{"formula": "YScO3", "sg": "R3", "case": "Pb substituting for Sc (site 2 of 2), 1 in 8", "xc": "PBEsol", "substitutional energy [eV]": 7.0}
{"formula": "Bi6TeO12", "sg": "R-3", "case": "substitutional sulfur impurity at the oxygen site (S_{O}) (next to 1 Te), 1 in 24", "xc": "r²SCAN", "substitutional energy [eV]": 2.5}
{"formula": "In4N2PSb", "sg": "Amm2", "case": "Ru substituting for Sb, 1 in 4", "xc": "r2SCAN+SOC", "remark": "doubtful: it includes the strain energy of another functional's geometry", "substitutional energy [eV]": 0.1}
{"formula": "WGe2", "sg": "I4/mmm", "case": "Li substituting for Ge, 1 in 18", "xc": "PET-OMat-S (machine-learned potential)", "substitutional energy [eV]": 0.1}
{"formula": "RhMoZr2", "sg": "P4/mmm", "case": "substitutional niobium impurity at the molybdenum site (Nb_{Mo}), 1 in 8", "xc": "r²SCAN", "substitutional energy [eV]": 0.2}
{"formula": "ZnGaInO4", "sg": "R3m", "case": "substitutional cobalt impurity at the gallium site (Co_{Ga}), 1 in 4", "xc": "PBEsol", "substitutional energy [eV]": 3.1}
{"formula": "MgZr2", "sg": "C2/m", "case": "Sc substituting for Zr, 1 in 24", "xc": "HSE06", "substitutional energy [eV]": -0.3}
{"formula": "Cr", "sg": "Pm-3n", "case": "vanadium on a lattice site (14-fold site), 1 in 32", "xc": "HSE06", "substitutional energy [eV]": -0.2}
{"formula": "chalcopyrite CdGeP2", "case": "substitutional gold impurity at the germanium site (Au_{Ge}), 1 in 10", "xc": "PET-MAD-S 1.6+D3(BJ) (machine-learned potential)", "substitutional energy [eV]": 1.8}
{"formula": "TiPt12Sn3", "sg": "P4/mmm", "case": "Zn substituting for Sn (site 1 of 2), 1 in 6", "xc": "PET-OMat-S (machine-learned potential)", "substitutional energy [eV]": -0.1}
{"formula": "C15 TaV2", "sg": "Fd-3m", "case": "In substituting for V, 1 in 16", "xc": "r²SCAN", "substitutional energy [eV]": 0.5}
{"formula": "Cd2Zn3O5", "sg": "Imm2", "case": "Al substituting for Zn (site 1 of 2), 1 in 9", "xc": "N12", "remark": "doubtful: it includes the strain energy of another functional's geometry", "substitutional energy [eV]": -3.3}
{"formula": "InCd2LiTe4", "sg": "I-42m", "case": "substitutional magnesium impurity at the indium site (Mg_{In}), 1 in 4", "xc": "HSE06", "remark": "doubtful: it includes the strain energy of another functional's geometry", "substitutional energy [eV]": 0.4}
{"formula": "orthorhombic PtSi", "case": "substitutional zirconium impurity at the platinum site (Zr_{Pt}), 1 in 16", "xc": "HSE06", "substitutional energy [eV]": 1.1}
{"formula": "Zn4S3Te", "sg": "Cm", "case": "Cl substituting for S (site 5 of 6), 1 in 12", "xc": "PBEsol", "substitutional energy [eV]": 1.4}
{"formula": "ordered Ge2.5Si4.5C", "sg": "Pm", "case": "substitutional indium impurity at the silicon site (In_{Si}) (site 4 of 9), 1 in 18", "xc": "SG4", "substitutional energy [eV]": 1.2}